First-principles data

formula & space group & case & method & remark & result \\
\hline
rhombohedral In$_{3}$Te$_{2}$ & R-3m, #166 & (01-12) slab & r2SCAN & - & work function 4.26 eV \\
hexagonal CsV$_{3}$O$_{6}$(SeO$_{3}$)$_{2}$ & P6$_{3}$, #173 & - & r2SCAN+U & - & electronic permittivity 4.22; lowest optical vibration at Γ 49 cm⁻¹; highest vibration at Γ, with the longitudinal shift 973 cm⁻¹ \\
CsGdSiS4 & P212121 & gap: HSE06, wavelength: 193, period: 100, width: 30, height: 150 & an index that was given by hand & with an index that was given by hand & wire-grid extinction ratio at 193 nm 26.1 dB; wire-grid transmittance at 193 nm 26 %; film's refractive index n at 193 nm 2.58; film's extinction coefficient k at 193 nm 0.75 \\
chalcopyrite CuAlS$_{2}$ & I-42d, #122 & temperature: 900, carriers: electrons, doping: 19 & r2SCAN & - & mobility of electrons at 900 K by AMSET along the second-best axis 33 cm²/(V s); share of polar phonons in the pure crystal's scattering of electrons at 900 K 94 %; rate at which polar phonons scatter electrons in the pure crystal at 900 K 113.5 per ps; mobility with 10¹⁹ electrons per cm³ at 900 K by AMSET 26 cm²/(V s); conductivity with 10¹⁹ electrons per cm³ at 900 K by AMSET 41 S/cm; peak power factor with electrons at 900 K by AMSET along the best axis 28.6 μW/(cm K²) \\
cubic Ti$_{3}$GaO & Pm-3m, #221 & - & PBEsol & - & density 5.71 g/cm³; energy above competing phases 111 meV/atom; states at Fermi level 1.27 per eV per atom \\
HoCoGe3 & Cmmm & (110) surface, no spin & r2SCAN & - & work function 4.48 eV \\
SrRh2P2 & I4/mmm & - & Meep, on r2SCAN & - & wire grid's extinction ratio at 365 nm 21.6 dB; wire grid's transmittance at 365 nm 66 % \\
tetragonal ScV$_{2}$Al$_{4}$ & I4/mmm, #139 & (321) slab & r2SCAN & - & work function 4.03 eV \\